Calculated properties

| formula | symmetry | case | theory | remark | result | experiment |
|---|---|---|---|---|---|---|
| PbGeTe2 | Pm | - | r2SCAN+rVV10 | - | mean atomic volume 32.0 A^3/atom | - |
| Ag2NaTe2 | #164 | - | r2SCAN | - | polarization contrast in reflectance at 633 nm 7 points | - |
| Sr2Zn7 | Cmcm | (001) surface | r2SCAN | - | work function Φ 3.15 eV | - |
| As2NiO4 | #135 | - | Boltzmann equation in r2SCAN+U | without scattering by spins | κ_lat anisotropy ratio (max/min) at room temperature from BTE calculations using r2SCAN with a Hubbard U correction 1.75; r2SCAN+U BTE phonon thermal conductivity κph in the direction of poorest heat conduction at room temperature 5.34 W m-1 K-1; κl,avg at room temperature from r²SCAN+U 6.68 W m-1 K-1 | - |
| BiSc4Te3 | #139 | - | r2SCAN | - | bulk elastic modulus 66 GPa | - |
| GaAlSnTe | Cc | - | r2SCAN+rVV10 | - | mean atomic volume 29.8 A^3/atom | - |
| TiGeO4 | Cmmm | - | r2SCAN, on the structure from HSE06, of the electrons alone, at long wavelengths | - | n (r²SCAN) 2.311; birefringence Δn (r2SCAN) 0.270 | - |
| N2Ti3 | #167 | - | isotropic Eliashberg theory in r2SCAN | - | superconducting Tc within the isotropic approximation to Eliashberg theory 0.3 K | - |
| CuMgO8S2 | #14 | - | r2SCAN+U | - | G-modulus 44 GPa; E-modulus 109 GPa | - |
| MgO4SnZn | #91 | - | r2SCAN+rVV10 | - | bulk elastic modulus 160 GPa | - |
| Be2SnSiSb4 | I-4 | - | r2SCAN | - | bulk elastic modulus 57 GPa | - |
| CdIn2S4 | #164 | - | HSE06+D3 | - | calculated energy gap 0.63 eV | CdIn2S4 (spinel, Fd-3m): band gap 2.3 eV |
| MgSn2Sb2 | Cmc21 | (021) surface | r2SCAN+rVV10 | - | γ_surf 0.42 J/m2 | - |
| MnO6RuSr2 | #87 | double counting: following, bands: pbesol, kelvin: 300 | PBEsol+DMFT at 300 K, paramagnetic, with an assumed rate for phonons | - | DMFT resistivity in the paramagnetic state at room temperature 2289 uOhm cm | - |
| LiNd2S3 | Immm | - | r2SCAN | 4f moments left out | total magnetic moment per atom 0.00 μB per atom | - |
| cubic spinel In2O4Zn | - | - | r2SCAN | - | maximum directional lattice thermal conductivity at room temperature from the Boltzmann transport equation with r2SCAN 18.20 W m-1 K-1 | - |